Within PET-OMat-S+D3(BJ) (machine-learned potential), triclinic GaAl₄AsSb₄ [P1] is found to have a minimum optical phonon frequency ω_min at the Γ point (imaginary modes negative) of 48.83 cm⁻¹.
Within DFT (PBEsol), hexagonal CoCu [P6̄m2] is found to have a minimum optical phonon frequency ω_min at the Γ point (imaginary modes negative) of 125.9 cm⁻¹.
orthorhombic TaNbAsP [Imm2] was studied in PET-MAD-S 1.6 (machine-learned potential), where its minimum optical phonon frequency ω_min at the Γ point (imaginary modes negative) equals 140.8 cm⁻¹.
Within PET-OMat-S (machine-learned potential), orthorhombic LiAg₂Br₃ [Cmmm] is found to have a minimum optical phonon frequency ω_min at the Γ point (imaginary modes negative) of -36.83 cm⁻¹.
rhombohedral Al₂AsSb [R3m] was studied in TPSS, where its minimum optical phonon frequency ω_min at the Γ point (imaginary modes negative) equals 58.67 cm⁻¹.
Within DFT (PBE), monoclinic SnSiO₄ [C2] is found to have a minimum optical phonon frequency ω_min at the Γ point (imaginary modes negative) of 71.11 cm⁻¹, a relative permittivity εr (electronic contribution, averaged over directions) of 2.559 and a directionally averaged long-wavelength refractive index of 1.600.
rhombohedral NbSiC₂ [R3m] was studied in PET-OMat-S (machine-learned potential), where its minimum optical phonon frequency ω_min at the Γ point (imaginary modes negative) equals 150.1 cm⁻¹.
orthorhombic TiMoP₂ [Imm2] was studied in SevenNet-l3i5 (machine-learned potential), where its minimum optical phonon frequency ω_min at the Γ point (imaginary modes negative) equals 175.4 cm⁻¹.